When BaYZr₂O₅N in P1 is calculated with r²SCAN, the formation energy is -3.27 eV per atom.
We ran r²SCAN on Sc₂In₂N₃ in P-3m1 (ISPIN = 1) and found that its theoretical density is 5.20 g/cm^3, its cohesive energy is 5.11 eV per atom and its DOS at EF is 0.125 per eV per atom.
We ran r2SCAN+U on BaSrTiF₆ in C2/m and found that its cell volume per atom is 16.4 Å³ per atom.
When Co4BeSi8 in Cmmm is calculated with r²SCAN, the magnetic moment is 0.00 μB/atom.
When NiGaSe₂ in I-42d (double counting: fixed, bands: pbesol, kelvin: 600) is calculated with PBEsol+DMFT at 600 K with a fixed double counting, the minimum of the magnetic-ion character at the VBM and at the CBM (DMFT, 0 if gapless or if the gap is set by a wide band) is 53 %.
When Ni₃RuSb₃ in Cc is calculated with r2SCAN+rVV10, the cell volume per atom is 16.2 Å³ per atom.
We ran diffusion Monte Carlo on cohesion (with LDA's fixed nodes) on Be₇SiB₂C₂ in Fd-3m and found that its atomisation energy per atom calculated with diffusion QMC is 4.66 eV per atom.
When CrTiF₈ in P2₁/c is calculated with r2SCAN+U+rVV10, the theoretical density is 3.49 g/cm^3 and the E_compound − E_competing phases is 1 meV per atom.
We ran r²SCAN on YRhW₃O₁₂ in R-3 and found that its cell volume per atom is 19.5 Å³ per atom.
We ran r²SCAN on FeIn2Si in P42/mnm and found that its formation energy is 0.16 eV per atom.
When Si5O(PO4)6 in R-3 is calculated with r²SCAN, the modulus of rigidity (G) is 71 GPa and the tensile modulus is 169 GPa.
When W₃Co₂Al in P4/mmm is calculated with r²SCAN, the site magnetic moment (max.) is 1.45 Bohr magnetons, the μ0M is 0.00 T, the magnitude of the spin polarisation of the Fermi-level density of states is 0.00 % and the E(lowest non-FM order) − E(FM) is -5 meV per magnetic atom.
When ZnTiN₂ in Cc is calculated with r²SCAN, the magnetic moment is 0.00 μB/atom.
When PNF2 in Cmc21 is calculated with r2SCAN+rVV10, the computed bandgap is 6.54 eV.
In the lab, CuAl2O4 (Fd-3m) shows a formation enthalpy of -1823 kJ/mol, or -2.6984 eV/atom (298 K). We ran r2SCAN+U+rVV10 on CuAl₂O₄ in P4₂/mcm and found that its formation energy is -2.47 eV per atom.
We ran r2SCAN+rVV10 on NdAlBi₂ in P-1 and found that its cell volume per atom is 27.4 Å³ per atom.
When Li₅NbO₄ in P2₁/m is calculated with r²SCAN, the magnetic moment is 0.00 μB/atom.
When CrVTe₄ in Pnma is calculated with optB88-vdW, the cell volume per atom is 25.5 Å³ per atom.
We ran r²SCAN on calciborite (CaB₂O₄) in Pccn and found that its electronic dielectric permittivity εel (r2SCAN meta-GGA) is 2.76.
When Mn₂BeAs₂ in P4₂/nmc is calculated with HSE, the computed bandgap is 0.74 eV.
When MoGaB in Cmcm is calculated with r²SCAN, the theoretical density is 8.42 g/cm^3, the cohesive energy is 5.20 eV per atom and the DOS at EF is 0.23 per eV per atom.
We ran GGA-PBEsol on TiTaB₂N in P3m1 and found that its cell volume per atom is 9.3 Å³ per atom.
When Al₃NbO₆ in Cmcm is calculated with r²SCAN, the magnetic moment is 0.00 μB/atom.
When Fe₄Os in Fmmm is calculated with r2SCAN with spin-orbit coupling in second variation, the r2SCAN orbital moment on the atom with the largest magnetic moment is 0.068 Bohr magnetons.
When Fr₂CsSb in Fm-3m is calculated with r2SCAN+rVV10, the formation energy is -0.51 eV per atom.
When Si₃As₂S₃ in Fm-3m is calculated with r2SCAN+rVV10, the magnetic moment is 0.00 μB/atom.
We ran r2SCAN+U on PtAu2CrO6 in Imma (remark: the magnetic order is undecided) and found that its magnetic moment is 0.24 μB/atom.
When Sc₂Nb₃Mn₉Al in Imma is calculated with GGA-PBEsol, the bulk modulus is 210 GPa.
We ran r2SCAN+rVV10 on BiAlSe₂F₄ in P3 and found that its theoretical density is 5.15 g/cm^3, its E_compound − E_competing phases is 96 meV per atom and its cohesive energy is 4.30 eV per atom.
Experimentally, GaAs (F-43m) has an electronic permittivity of 10.9 (300 K). We ran r²SCAN on ZB GaAs and found that its electronic dielectric permittivity εel (r2SCAN meta-GGA) is 11.64.
Measurements on Mn3Pt (phase not stated) find an ordered moment of 3 μB (for Mn, 77 K, atomically ordered). When Mn₃Pt in P6₃/mmc is calculated with r²SCAN, the site magnetic moment (max.) is 3.95 Bohr magnetons, the μ0M is 0.73 T, the magnitude of the spin polarisation of the Fermi-level density of states is 22 % and the E(lowest non-FM order) − E(FM) is -209 meV per magnetic atom.
We ran r²SCAN on V₂WB₂C₂ in P6₃/mmc (ISPIN = 1) and found that its formation energy is -0.47 eV per atom.